Computed values

We ran r2SCAN+rVV10 on a C atom (in C6H12; bonded to 2 H and 2 C; one of 2 alike) of reacted 3-hexyne (turned into C6H11 (with H from the slab, on H and Ru)) on Ru(0001) surface with a monolayer of hydrogen adsorbed at fcc hollow sites (adsorption density 0.99 nm⁻²) (remark: other products may be lower) and found that its distance from C to its nearest bonded H neighbour is 1.09 Å, its length of the longest carbon–hydrogen bond is 1.10 Å, its C-C bond length (min) is 1.52 Å, its upper end of the C–C bond-length range is 1.53 Å and its z coordinate relative to the highest non-hydrogen atom of the slab without adsorbate is 3.2 Å.
We ran RPBE on ruthenium at the coincidence-lattice interface between the (001) faces of Cu and TiN (interfacial solute density of one atom per 0.83 nm², 13:9 surface cells in coincidence at 33.7°, TiN side strained by 1.5% and 1.5%) (remark: the same calculation in r2SCAN missed its lab check; an idealized interface, with no sites tried inside the TiN) and found that its change in Griffith work of interfacial separation per solute atom (Rice-Wang, negative if embrittling), solute on the copper fracture surface is 1.41 eV.
We ran hybrid DFT (HSE06) on a pair made of a F-for-O substitution and a P-for-Si substitution in low quartz (O2Si) (charge +1, spin 1/2, about C1 symmetry, nucleus: O with 2 Si at 1.62 Å, 2.77 Å from the atom with the most spin) (remark: this charge is never the stable one) and found that its N_p↑ − N_p↓ in the atom's PAW sphere is 0.050 electrons.
When Cr on Bi's site in BiSbTe3 (P2/m) (an ordered alloy) is calculated with DD-RSH-CAM (remark: this charge state isn't settled), the r_min(Cr–Te), charge state q = -1 is 2.87 Å and the chromium displacement from the lattice site in the -1 charge state is 0.22 Å.
We ran RPBE on r2SCAN geometries on solute Ag atoms in W (Im-3m, No. 229) (remark: the same calculation in r2SCAN missed its lab check on differences between solutes) and found that its activation energy for vacancy-mediated diffusion at equilibrium, referenced to the most stable site is 4.38 eV.
We ran DFT (LDA) on an anatase cell of 8 TiO2 units in which scandium replaces 2 of the titanium atoms and 1 oxygen atom is missing (lowest in energy of the arrangements tried, relaxed to σ_ij = 0, P1 space group, ideal anatase frame with a ≤ b, one domain, fixed-strain response at 0 K) (remark: the same calculation in r2SCAN+rVV10 missed its lab check; the anatase cell is probably only metastable; the anatase cell is partly reconstructed) and found that its minimum principal static relative permittivity is 14.9, its intermediate principal static relative permittivity is 18.4 and its static relative permittivity ε_r (maximum principal value) is 24.8.
When a substrate-free layer, 0.74 nm thick, parallel to the (100) plane of AlRh (Pm-3m, No. 221) (5-atomic-layer slab, Al termination on both surfaces, 300 K, current ∥ [010]) is calculated with DFT (r2SCAN) (remark: not checked against measurements; magnetic here, unlike the bulk, perhaps spuriously; functionals differ widely on its moments), the ballistic conductance per unit width for a Fermi level shift of -0.2 eV is 6.40 G₀/nm, the ballistic conductance per unit width for a Fermi level shift of -0.1 eV is 6.76 G₀/nm, the ballistic conductance per unit width for a Fermi level shift of +0.1 eV is 7.01 G₀/nm and the ballistic conductance per unit width for a Fermi level shift of +0.2 eV is 7.45 G₀/nm.
When a Zn atom (neighbours O at 1.92, 1.95 and 2.01 Å; H at 1.79 Å; nearest metal Zn at 2.80 Å; 1.79 Å from the defect) at an O vacancy holding one H (charge +1; as H on metal; the missing O was bonded to 1 In, 1 Ga and 1 Zn; nearest metals Zn at 1.8 Å, In at 2.0 Å, Ga at 2.8 Å, Zn at 3.0 Å and Zn at 3.3 Å) in low-density a-InGaZnO4 model with ρ = 5.24 g·cm⁻³ is calculated with r2SCAN ΔSCF (remark: not checked against measurements; a learned potential made the glass; the structure isn't a minimum in HSE06; without the cell's charged background, about 0.2 eV higher per unit of positive charge), the Zn 2p binding energy relative to the average for zinc in the defect-free film is 0.00 eV.
When an O atom (bonded to 1 Al at 1.75 Å and 2 Mo at 2.01 to 2.20 Å; 1.7 Å into the amorphous Al2O3 from the electrode's outer plane) in a stack of amorphous Al2O3 between Mo(110) electrodes with 6.2 more O per nm² is calculated with LAK ΔSCF on r2SCAN geometries (remark: atoms' shifts narrowly missed their lab check; one small model of the interface; the stack has a lower, rebuilt form; the shift's zero is unsure by a few tenths of an eV), the O 1s binding energy shift relative to the average in amorphous Al2O3 at 3 to 5.5 Å from the metal is -1.94 eV.
When C10H9N2⁺ = C10H8N2 + H⁺ in aqueous solution (ligand, in any protonation state: 2,2′-bipyridine) is calculated with r2SCAN-D4/SMD//B3LYP-D4 with no outer waters and a literature proton hydration energy (remark: the same calculation in ωB97M-V/SMD missed its lab check; the method's mean absolute error on like measurements is 3.4 log units), the acid dissociation constant (pKa) at 25 °C is 7.3.
When dicarbonyl(methylcyclopentadienyl)(nitrosyl)molybdenum adsorbed on bare Mo(110) slab (simulation cell cross-section 1.12 nm²) is calculated with r2SCAN+rVV10 (remark: the adsorbed molecule has a nearly broken bond), the molecular adsorption energy (negative if bound) is -6.82 eV.
We ran r2SCAN-D4//ωB97X-D3(BJ) on gaseous In(CF3) (name: (trifluoromethyl)indium) (remark: not checked against measurements) and found that its first vertical ionization energy is 8.49 eV, its adiabatic ionization energy is 7.90 eV, its EA_vert is 0.82 eV, its adiabatic electron affinity (AEA) is 0.91 eV and its first VDE of the corresponding monoanion is 0.94 eV.
When the gas-phase reaction CoI2 → CoI + I is calculated with RPBE//PBE0-D3(BJ) (remark: not checked against measurements; spin-orbit coupling is treated only roughly), the 298 K enthalpy of reaction is 261.6 kJ/mol.
We ran DFT (PBEsol) on Si at the coincidence interface of Mo(110) with N-terminated TiN(111) (one solute atom per 0.98 nm², matched at 14:13 surface cells, rotated by 0.8°, TiN strained by 0.2% and -2.7%) (remark: the same calculation in r2SCAN missed its lab check; an idealized interface, with no sites tried inside the TiN; the fracture surfaces are metastable) and found that its change in Griffith work of interfacial separation per solute atom (Rice-Wang, negative if embrittling), solute on the molybdenum fracture surface is -1.19 eV.
We ran DFT (r2SCAN) on O dopant at the coincident-lattice interphase boundary between Ru(0001) and body-centred cubic Ta(110) (area per solute 0.76 nm², surface cell ratio 6:5, relative rotation 19.5°, residual Ta strain 0.2% / -1.8%) (remark: not checked against measurements; an idealized interface, with no sites tried inside the Ta) and found that its energy change on moving the solute from an interstitial site in bulk Ru to the most stable segregation site is -4.77 eV.
We ran DFT (r2SCAN) on Ta (Im-3m) (under a constant hydrostatic tension of 2 GPa, in tension along [111], other stresses relaxed, stress and strain counted from the hydrostatic state) (remark: the structure may change to another form before the highest stress; past the first instability in r2SCAN) and found that its true stress at 20% elongation is 20.8 GPa, its true stress at 22.5% elongation is 22.9 GPa, its true stress at 25% elongation is 24.6 GPa, its true stress at 27.5% elongation is 26.2 GPa, its true stress at 30% elongation is 27.5 GPa and its true stress at 32.5% elongation is 28.4 GPa.
When SOCl2 adsorbed on bare monoclinic ZrO2(-111) (coverage 0.75 per nm², intact) is calculated with r2SCAN+rVV10 (remark: at best metastable, as a reacted form is lower in r2SCAN+rVV10), the E_def,surf is 1.33 eV, the E_def(adsorbate) is 1.13 eV, the interaction energy of the deformed adsorbate and surface is -3.70 eV, the nonlocal dispersion component of E_ads is -0.37 eV, the zero-point vibrational energy difference upon adsorption is 0.03 eV and the highest normal-mode wavenumber of the adsorbate in the harmonic approximation is 1033 1/cm.
We ran DFT (r2SCAN) on an O atom (bonded to 2 In, 1 Ga and 1 Zn at 1.87 to 2.27 Å) in amorphous 3:2:1 indium-gallium-zinc oxide (quenched structure 2, no defects) (remark: such values missed their lab check; a learned potential made the glass) and found that its ¹⁷O quadrupole coupling C_Q (eQV_zz/h) is -1.57 MHz and its η (EFG) is 0.79.
We ran PBEsol (partly with r2SCAN force constants) + T-matrix and Boltzmann transport on Be on Ga's site in β-Ga2O3 (C2/m) (tetrahedral Ga site, charge -1, no free-carrier scattering, averaged over directions) (remark: the same calculation in r2SCAN missed its lab check on dopants that give free carriers; the defect's scattering is probably a little low; the change in the bonds probably reaches beyond the atoms calculated) and found that its critical defect density n_c for a 10% loss of lattice thermal conductivity (LTC) at 300 K is 1.4e+20 cm⁻³.
We ran PBE0-D3(BJ) on gaseous Ca(MeCp)2 and found that its d_min(Ca-C), central atom to ligand is 2.604 Å, its longest Ca–C coordination distance at the Ca center is 2.622 Å, its IAO partial charge of the central Ca atom is 1.90 e and its net Bader charge on the Ca center is 1.50 e.
We ran transition-state theory on ωB97M-V//r2SCAN+rVV10 on the reaction C11H19O2* + H* → Hthd at a full inhibitor layer of 2,2,6,6-tetramethyl-3,5-heptanedione (enol) (bound by Hthd + OH* → C11H19O2* + H2O; 1.8 per nm²) on amorphous Al2O3 surface bearing 7.2 OH groups per nm² (simulation cell cross-section 1.11 nm²) (remark: r2SCAN+rVV10 missed its lab check on layers' densities and losses; one patch of a glass that a learned potential made; the slab has a lower form) and found that its E_a for desorption of the gaseous product (Arrhenius, 250 °C) is 1.55 eV and its common logarithm of k_des in s⁻¹ for the volatile product at 250 °C is 3.5.
When a surface Ti atom (bonded to 8 Si, and to S of the adsorbate; level with the adsorbate-free surface's top heavy atom) beside intact adsorbed thiophene on pristine (001) facet of C54-type TiSi2 (adsorption density 0.64 nm⁻²) is calculated with r2SCAN ΔSCF on r2SCAN+rVV10 geometries (remark: its lab check passed, but had no case like this; the thin slab distorts; the surface is metastable, as it has a lower form), the ΔBE(Ti 2p3/2) vs. the substrate peak is 0.52 eV, the initial-state term of ΔE_B(Ti 2p3/2) relative to the substrate line is 0.85 eV and the screening component of the substrate-referenced titanium 2p3/2 binding-energy shift is -0.33 eV.
When Ni2Sb2Sr (I4/mmm, No. 139) (DFT-r2SCAN optimised crystal structure) is calculated with DFT (r2SCAN), the G/A (ballistic) across (001) is 0.553 ×10¹⁵ S/m², the G/A (ballistic) across (100) is 0.495 ×10¹⁵ S/m², the G/A (ballistic) across (110) is 0.484 ×10¹⁵ S/m², the G/A (ballistic) across (101) is 0.512 ×10¹⁵ S/m² and the G/A (ballistic) across (111) is 0.497 ×10¹⁵ S/m².
We ran rev-vdW-DF2//r2SCAN+rVV10 on the reaction Cl* + H* → HCl(g) (recombinative desorption) at the two atoms of one dimer (Ge-Cl and Ge-H) on otherwise H-covered Si(001)-2×1, with its top layer of Ge (2.36 nm² cell) (remark: not checked against measurements) and found that its ΔE_rxn (separated products) is 1.87 eV, its energy of reaction to the adsorbed products (desorption not included) is 1.57 eV and its desorption energy E_des (gaseous product) is 0.30 eV.